Computed values

gas-phase reaction GaMe2(Me-amd) → GaMe(Me-amd) + Me, Me-amd: N,N'-dimethylacetamidinato
functional: PBE0-D3(BJ)
Ga-C distance to the leaving ligand in the reactant: 1.962 Å
total Wiberg-Mayer bond order to the leaving ligand: 0.86
relaxed force constant of the bond that breaks: 230 N/m
Bader charge on the leaving ligand in the reactant: -0.44 e
electronic dissociation energy to unrelaxed fragments: 365 kJ/mol

gas-phase reaction Ga(CH2tBu)Cl2 → GaCl2 + CH2tBu
functional: PBE0-D3(BJ)
Ga-C distance to the leaving ligand in the reactant: 1.945 Å
total Wiberg-Mayer bond order to the leaving ligand: 0.89
relaxed force constant of the bond that breaks: 233 N/m
Bader charge on the leaving ligand in the reactant: -0.26 e
electronic dissociation energy to unrelaxed fragments: 340 kJ/mol

the gas-phase reaction GaEt2 → GaEt + Et
functional: PBE0-D3(BJ)
Ga-C distance to the leaving ligand in the reactant: 2.000 Å
total Wiberg-Mayer bond order to the leaving ligand: 0.90
relaxed force constant of the bond that breaks: 181 N/m
Bader charge on the leaving ligand in the reactant: -0.39 e
electronic dissociation energy to unrelaxed fragments: 173 kJ/mol

gas-phase reaction GaMe3(CO) → GaMe3 + CO
functional: PBE0-D3(BJ)
Ga-C distance to the leaving ligand in the reactant: 2.413 Å
total Wiberg-Mayer bond order to the leaving ligand: 0.38
relaxed force constant of the bond that breaks: 10 N/m
Bader charge on the leaving ligand in the reactant: 0.02 e
electronic dissociation energy to unrelaxed fragments: 27 kJ/mol

the gas-phase reaction GaEtCl2 → GaCl2 + Et
functional: PBE0-D3(BJ)
Ga-C distance to the leaving ligand in the reactant: 1.943 Å
total Wiberg-Mayer bond order to the leaving ligand: 0.88
relaxed force constant of the bond that breaks: 237 N/m
Bader charge on the leaving ligand in the reactant: -0.27 e
electronic dissociation energy to unrelaxed fragments: 330 kJ/mol